Calculations on one N2 molecule in a-SnO₂ (at one cell's bottleneck, in a ring of 6 Sn and 6 O atoms, centred 1.28 Å from the nearest atom of the undisturbed glass, closest contact N to O 2.17 Å, at the transition state) with r²SCAN+rVV10 (remark: a learned potential made the glass; bonds of the glass change; for the intact gas, which may also react with the glass; a lower path may be missing) yield a net molecular charge (Bader) of -0.15 e, an internuclear distance of the molecule's bond of 1.121 Å, a maximum displacement d_max of any glass atom of 1.34 Å and a distortion energy of the glass matrix of 2.95 eV.
With r²SCAN+rVV10, we obtain for one NH3 molecule in borosilicate glass with a 4:15 molar ratio of boron to silicon (model composition Si₃₀B₈O₇₂) (at one cell's bottleneck, in a ring of 7 Si, 1 B and 8 O atoms, centred 1.77 Å from the nearest atom of the undisturbed glass, closest contact H to O 2.14 Å, at the transition state) (remark: the glass is a bond-switching model; a lower path may be missing) a net molecular charge (Bader) of 0.03 e, a longest molecular bond length of 1.020 Å, a maximum displacement d_max of any glass atom of 1.05 Å and a distortion energy of the glass matrix of 0.45 eV.
Calculations on one H2O molecule in a-GeSe (transition state with closest guest–host pair H···Se at 2.19 Å, in one cell's bottleneck centred 1.66 Å from the nearest atom of the glass without the guest) with r²SCAN+rVV10 (remark: a learned potential made the glass; a lower path may be missing) yield a net molecular charge (Bader) of -0.06 e, a longest molecular bond length of 0.980 Å, a maximum displacement d_max of any glass atom of 1.35 Å and a distortion energy of the glass matrix of 0.98 eV.